| Compound | Space group | Method | Result |
|---|---|---|---|
| intermetallic CaLaIr₄Ga₄ | P4/mmm, No. 123 | r2SCAN | mean Bader atomic volume of calcium 13.5 Å^3; mean Bader atomic volume of lanthanum 20.6 Å^3; mean Bader atomic volume of iridium 22.7 Å^3; mean Bader atomic volume of gallium 15.0 Å^3 |
| Ag3NpSe4 | C2/m | r2SCAN | mean Bader atomic volume of silver 19.4 Å^3; mean Bader atomic volume of neptunium 20.3 Å^3; mean Bader atomic volume of selenium 26.5 Å^3 |
| Fe₂AsS₃ | Pm, No. 6 | r2SCAN | mean Bader atomic volume of iron 9.5 Å^3; mean Bader atomic volume of arsenic 16.6 Å^3; mean Bader atomic volume of sulfur 16.6 Å^3 |
| intermetallic BaCaAu₂In | I4̄m2, No. 119 | r2SCAN | mean Bader atomic volume of barium 28.8 Å^3; mean Bader atomic volume of calcium 14.6 Å^3; mean Bader atomic volume of gold 33.5 Å^3; mean Bader atomic volume of indium 29.8 Å^3 |
| intermetallic TiBi₂ | Fddd, No. 70 | r2SCAN | mean Bader atomic volume of titanium 13.1 Å^3; mean Bader atomic volume of bismuth 29.9 Å^3 |
| intermetallic Pd₄Au₄Zn | I4/mmm, No. 139 | r2SCAN | mean Bader atomic volume of palladium 15.5 Å^3; mean Bader atomic volume of gold 17.4 Å^3; mean Bader atomic volume of zinc 11.2 Å^3 |
| intermetallic Sc₂IrPtAl₄ | Amm2, No. 38 | r2SCAN | mean Bader atomic volume of scandium 11.5 Å^3; mean Bader atomic volume of iridium 36.6 Å^3; mean Bader atomic volume of platinum 35.0 Å^3; mean Bader atomic volume of aluminum 10.9 Å^3 |
| intermetallic Mg₈RhAg₂ | C2/m, No. 12 | r2SCAN | mean Bader atomic volume of magnesium 7.9 Å^3; mean Bader atomic volume of rhodium 58.0 Å^3; mean Bader atomic volume of silver 46.0 Å^3 |
| potassium thallium arsenide (K₂TlAs) | P2₁/m, No. 11 | r2SCAN+rVV10 | mean Bader atomic volume of potassium 24.3 Å^3; mean Bader atomic volume of thallium 44.0 Å^3; mean Bader atomic volume of arsenic 45.9 Å^3 |
| Ca₂B₃O₈H₄Cl | P2₁/c, No. 14 | r2SCAN | mean Bader atomic volume of calcium 11.8 Å^3; mean Bader atomic volume of hydrogen 2.1 Å^3; mean Bader atomic volume of boron 1.3 Å^3; mean Bader atomic volume of oxygen 14.4 Å^3; mean Bader atomic volume of chlorine 28.8 Å^3 |
| intermetallic Pt₃SnBi₂ | Cmcm, No. 63 | r2SCAN | mean Bader atomic volume of platinum 22.4 Å^3; mean Bader atomic volume of tin 18.9 Å^3; mean Bader atomic volume of bismuth 23.4 Å^3 |
| PuO₃ (plutonium trioxide) | Pm3̄m, No. 221 | r2SCAN+U | mean Bader atomic volume of plutonium 14.1 Å^3; mean Bader atomic volume of oxygen 16.6 Å^3 |
| orthorhombic gadolinium scandate | - | r2SCAN | mean Bader atomic volume of gadolinium 14.4 Å^3; mean Bader atomic volume of scandium 8.1 Å^3; mean Bader atomic volume of oxygen 13.3 Å^3 |
| ZrSe₂IBr | P1̄, No. 2 | r2SCAN+rVV10 | mean Bader atomic volume of zirconium 13.4 Å^3; mean Bader atomic volume of selenium 29.8 Å^3; mean Bader atomic volume of iodine 43.2 Å^3; mean Bader atomic volume of bromine 33.2 Å^3 |
| Zn₃Li₁₀Ge₄O₁₆ | P1, No. 1 | r2SCAN | mean Bader atomic volume of lithium 3.0 Å^3; mean Bader atomic volume of zinc 10.8 Å^3; mean Bader atomic volume of germanium 7.9 Å^3; mean Bader atomic volume of oxygen 16.2 Å^3 |
| intermetallic LaAg₃In₂ | C2/m, No. 12 | r2SCAN | mean Bader atomic volume of lanthanum 23.8 Å^3; mean Bader atomic volume of silver 21.6 Å^3; mean Bader atomic volume of indium 23.5 Å^3 |